First-principles data

## amorphous Si42C10O64 cell representing H-free SiOC with 9 at.% C, reaction Si-O + CH3OH → Si-OCH3 + H-O of one molecule with one Si-O bond, single typical site: bond length 1.67 Å, Si under attack with 3 O and 1 C neighbors, departing O with 2 Si neighbors and a bond angle of 131°
transition-state theory on r²SCAN+rVV10 results
remark: not checked against measurements; the glass is a bond-switching model; other bonds change too; no tunnelling or back reaction
log10 of the rate per bond in s⁻¹ (in equilibrium with the gas at 1 bar, 400 °C): -10.9
log10 of the rate per bond in s⁻¹ (in equilibrium with the gas at 1 bar, 900 °C): -4.8

## Li+Si co-substituted rocksalt AlN (cation-site fractions: 8.33% Li, 16.7% Si), zero pressure, one Al36Si8Li4N48 SQS
DFT (PBEsol) results
remark: the same calculation in HSE06 missed its lab check
calculated band gap (counting any defect levels): 3.1 eV